Calculated properties

| formula | space group | system | theory | remark | result |
|---|---|---|---|---|---|
| calcium molybdate (CaMoO₄) | I4₁/a | (001) surface, t_film = 11.1 Å | DFT (PBE) | - | ionization potential (IP) 7.10 eV |
| LiAg₃Pd₂H₄ | Amm2 | - | DFT (PBE) | doubtful: it relaxed to a cell whose proportions differ from the given one's by over 8% | calculated bandgap 0.00 eV |